Simulation summary

BaIr2GaAs (space group I4mm, #107); PBEsol + SOC; free-carrier plasma frequency 3.0 eV; rms Fermi velocity √⟨v_F²⟩ 0.54 ×10⁶ m/s; logarithmic average phonon frequency ω_log 12 meV; λ-weighted rms phonon frequency √⟨ω²⟩ 15 meV; electron-phonon coupling constant λ times mean square phonon energy 48 meV²; energy below which phonons contribute 50% of the EPC constant λ 11 meV
MgRh6As4 (space group P-6m2); r²SCAN; plasma frequency along the a axis 2.7 eV; Drude plasma energy ħω_p in the c direction 2.8 eV
ZrAuGa (space group P-6m2, #187); r²SCAN; free-carrier plasma frequency 2.3 eV; rms Fermi velocity √⟨v_F²⟩ 0.30 ×10⁶ m/s; logarithmic average phonon frequency ω_log 13 meV; λ-weighted rms phonon frequency √⟨ω²⟩ 15 meV; electron-phonon coupling constant λ times mean square phonon energy 71 meV²; energy below which phonons contribute 50% of the EPC constant λ 12 meV
CsCl-type ZrOs; PBEsol + SOC; free-carrier plasma frequency 4.9 eV; rms Fermi velocity √⟨v_F²⟩ 0.86 ×10⁶ m/s; spin-summed Fermi-level DOS 0.21 per eV per atom; electron-phonon coupling strength 0.13; transport electron-phonon coupling constant 0.12; phonon energy at 50% of the integrated transport EPC strength λ_tr 20 meV
NiIr2 (space group Immm, #71); PBEsol + SOC; free-carrier plasma frequency 5.7 eV; rms Fermi velocity √⟨v_F²⟩ 0.40 ×10⁶ m/s; spin-summed Fermi-level DOS 1.02 per eV per atom; electron-phonon coupling strength 0.34; transport electron-phonon coupling constant 0.35; phonon energy at 50% of the integrated transport EPC strength λ_tr 19 meV
ScNi4Si (space group Cmmm, #65); r²SCAN; plasma frequency along the a axis 4.1 eV; ω_p (E ∥ b) 5.1 eV; Drude plasma energy ħω_p in the c direction 4.5 eV
Y3SnC (space group Pm-3m, #221); r²SCAN; free-carrier plasma frequency 3.1 eV; rms Fermi velocity √⟨v_F²⟩ 0.45 ×10⁶ m/s; spin-summed Fermi-level DOS 0.44 per eV per atom; electron-phonon coupling strength 0.27; transport electron-phonon coupling constant 0.30; phonon energy at 50% of the integrated transport EPC strength λ_tr 17 meV
Ni2HfSb (space group P63/mmc, #194); PBEsol + SOC; free-carrier plasma frequency 3.2 eV; rms Fermi velocity √⟨v_F²⟩ 0.30 ×10⁶ m/s; spin-summed Fermi-level DOS 0.69 per eV per atom; electron-phonon coupling strength 0.42; transport electron-phonon coupling constant 0.45; phonon energy at 50% of the integrated transport EPC strength λ_tr 13 meV
L21 MgNi2Sn; PBEsol + SOC; free-carrier plasma frequency 6.4 eV; rms Fermi velocity √⟨v_F²⟩ 0.68 ×10⁶ m/s; logarithmic average phonon frequency ω_log 13 meV; λ-weighted rms phonon frequency √⟨ω²⟩ 16 meV; electron-phonon coupling constant λ times mean square phonon energy 76 meV²; energy below which phonons contribute 50% of the EPC constant λ 13 meV
Sc8Te (space group P-62m); PBEsol + SOC; plasma frequency along the a axis 1.2 eV; Drude plasma energy ħω_p in the c direction 3.6 eV
Sc2AsSe (space group P63/mmc); r²SCAN; free-carrier plasma frequency 3.6 eV; rms Fermi velocity √⟨v_F²⟩ 0.44 ×10⁶ m/s; spin-summed Fermi-level DOS 0.54 per eV per atom; electron-phonon coupling strength 0.28; transport electron-phonon coupling constant 0.31; phonon energy at 50% of the integrated transport EPC strength λ_tr 25 meV
NaZn13-type BaCu13; r²SCAN; free-carrier plasma frequency 5.3 eV; rms Fermi velocity √⟨v_F²⟩ 0.64 ×10⁶ m/s; logarithmic average phonon frequency ω_log 16 meV; λ-weighted rms phonon frequency √⟨ω²⟩ 18 meV; electron-phonon coupling constant λ times mean square phonon energy 62 meV²; energy below which phonons contribute 50% of the EPC constant λ 17 meV